DFT results

With PBEsol+D3(BJ)+SOC, we obtain for Si4GeC3 in P-43m (+0.8% biaxial strain in the (001) plane) a N(E) within ~0.2 eV of EF of 0.131 states/eV per atom.

With r²SCAN, we obtain for Fe1 Ga2 Si1 in P63/mmc an atomic volume of 13 A^3/atom.

Calculations on Bi1 Mo3 in Pm-3n with PBEsol (remark: doubtful) yield a N(E) within ~0.2 eV of EF of 0.801 states/eV per atom.

Calculations on Y2S2Se in Immm (+2.25% shear strain between [010] and [100]) with r²SCAN yield a strain energy Es of 1.259 meV per atom and a shear stress of 0.650 GPa.

Calculations on TaZr2Si3C6 in P3m1 with HSE06 (remark: doubtful: it includes the strain energy of another functional's geometry) yield a heat of formation of 0.0 eV atom⁻¹.

With r2SCAN+D4, we obtain for ZnAlBO4 in I-4 (+1.6% biaxial strain in the (001) plane) a calculated electronic band gap of 4.7 eV.

Calculations on Ge1 H6 K2 in P-3m1 with PBEsol yield a bulk modulus B of 21 GPa.

With LDA, we obtain for B2 nickel monoaluminide a N(E) within ~0.2 eV of EF of 0.396 states/eV per atom and an average electron speed at the Fermi level of 7.262 10⁵ m/s.